Calculated properties

crystal & case & functional & remark & shortest Al–Ru bond [Å] & d$_{max}$(Al–Ru) [Å] & smallest bond length d(Al–Al) [Å] & longest Al-Al bond distance [Å] & Al–Cl bond length to the adsorbate [Å] \\
\hline
pristine RuAl(110) & surface Al atom (bonded to 6 Ru and 4 Al, and to Cl of the adsorbate; 0.1 Å below the adsorbate-free surface's top heavy atom; one of 2 alike) beside reacted InCl3 (split into ClIn (on Ru) and 2 × Cl (on Al and Ru)), coverage = 1.00/nm2 & r²SCAN+rVV10 & other products may be lower & 2.51 & 2.64 & 2.90 & 2.98 & 2.42 \\